We ran r2SCAN+rVV10 on 4-layer WSe2 with AbA BcB CbC BaB stacking (stacking sequence read from the bottom up, capital letters denote anions) (remark: not checked against measurements) and found that its mean electrostatic potential at layer 2's atoms minus layer 1's (from the bottom) is -39.6 mV, its electron transfer upward from layer 1 to layer 2 is 1.34 ×10¹² cm⁻², its mean electrostatic potential at layer 3's atoms minus layer 2's (from the bottom) is -1.2 mV, its electron transfer upward from layer 2 to layer 3 is -0.03 ×10¹² cm⁻², its mean electrostatic potential at layer 4's atoms minus layer 3's (from the bottom) is -53.9 mV and its electron transfer upward from layer 3 to layer 4 is 1.49 ×10¹² cm⁻².

We ran rev-vdW-DF2 on a 5-layer stack of WS2 in AbA BcB CaC AcA CbC stacking (stacking sequence read from the bottom up, capital letters denote anions) (remark: not checked against measurements) and found that its mean electrostatic potential at layer 2's atoms minus layer 1's (from the bottom) is -52.3 mV, its mean electrostatic potential at layer 3's atoms minus layer 2's (from the bottom) is -61.2 mV, its mean electrostatic potential at layer 4's atoms minus layer 3's (from the bottom) is -0.7 mV and its mean electrostatic potential at layer 5's atoms minus layer 4's (from the bottom) is -68.3 mV.